Calculated properties

Q: What does SCAN give for ordered Sn₀.₃₇₅Si₀.₆₂₅ (space group No. 156)?
A: The density of states within about 0.2 eV of the Fermi energy is 0.041 states/eV per atom.